We ran r2SCAN on a F substitutional on C next to a Ti substitutional on Si in 4H-CSi (polytype 4H, defect charge -1, local symmetry C1) and found that its F–Si bond length at the defect is 1.604 Å and its total spin moment m_spin is 0 μ_B. We ran optB88-vdW//rev-vdW-DF2 on the surface reaction NH3(ads) + I(ads) → NH2(ads) + HI(ads) on γ-TiAl(110), Al-terminated (remark: the same calculation in rev-vdW-DF2 missed its lab check; a lower minimum lies just before the saddle; only an estimate, as no saddle converged) and found that its Ea relative to separately adsorbed reactants is 1.67 eV. We ran DD-PBE0 on an O vacancy occupied by a single H atom in amorphous In-Ga-Zn-O (In:Ga:Zn = 1:1:2) (averaged over sites, EF = CBM, ½O2 and ½H2 references) (remark: a learned potential made the glass; not checked against measurements) and found that its defect formation energy E^f[X^q] for q = +1 is 3.65 eV. We ran r2SCAN on Si migration by the vacancy mechanism in Mo2N (I41/amd) (on Mo's site, paired with a vacancy of Mo, rich limits set by the pure elements or spontaneous vacancies, ignoring other compounds) (remark: this method missed its lab check; the host's order may not be its lowest; the perfect host can distort, which makes this less sure; may not be converged with the cell's size; diffusion in real samples may be far faster) and found that its diffusion activation energy at the equilibrium vacancy concentration under Mo-rich conditions is 2.25 eV and its diffusion activation energy at the equilibrium vacancy concentration under N-rich conditions is 2.23 eV. When Ge-Ge scission by HF2⁻(aq) (Ge model cluster: Ge(GeH3)2(OH)-GeH3) (reactants plus 3 explicit H2O, etchant conc. 1 M, direct non-adduct route) is calculated with ωB97M-V/C-PCM//B3LYP-D4 (remark: this method missed its lab check; the change with temperature is unreliable; ωB97M-V's barriers for Ge and SiGe are far above those from measured etch rates), the lg(k/s⁻¹) per bond from Eyring theory at 80 °C and c(etchant) = 1 mol/L is -8.5. We ran HSE06 on a Si substitutional on Ga next to a N vacancy in GaN (total magnetization (μB): 1 for q = +1, 0 for q = 0) (remark: the pair isn't bound at some charges; such values missed their lab check) and found that its relaxation energy in charge state +1, from the equilibrium geometry of charge state 0 is 0.95 eV, its Huang–Rhys factor for lattice relaxation after the charge-state change 0 → +1, evaluated in charge state +1 is 43, its effective phonon energy at charge +1, +1/0 configuration coordinate is 20 meV, its relaxation energy in charge state 0, from the equilibrium geometry of charge state +1 is 0.78 eV, its Huang–Rhys factor for lattice relaxation after the charge-state change +1 → 0, evaluated in charge state 0 is 29 and its effective phonon energy at charge 0, +1/0 configuration coordinate is 23 meV. When monoclinic (P21/c) ZrO2 with Ba on 3.12% of the cation sites and compensating vacancies on 1.56% of the O sites (stress-free, one quasi-random Zr31BaO63 cell) is calculated with r2SCAN (remark: not checked against measurements), the min(apc, bpc, cpc) is 5.153 Å, the intermediate-length cell edge in the pseudocubic setting is 5.256 Å and the longest pseudocubic axis is 5.333 Å. When a Rh substitutional on In in c-In2O3 (lowest-energy structure taken separately for each charge) is calculated with HSE06 (remark: the supercell may bias an open shell's anisotropy; not checked against measurements), the minimum dE_f/dε over defect orientations for biaxial tensile strain in the (001) plane, q = +2, EF at the VBM is 15 meV/%, the largest (most positive) strain derivative of the formation energy among defect orientations, (001) biaxial tension, charge state +2, Fermi level at the valence band maximum is 62 meV/%, the strain derivative of the defect formation energy for uniaxial stress along [110] (tensile strain positive), charge state +2, EF at the VBM, minimum over defect orientations is -6 meV/% and the strain coefficient of the formation energy (tension positive) for uniaxial loading along [110] with free lateral relaxation, most positive over orientations, charge +2, Fermi level at EV is 48 meV/%.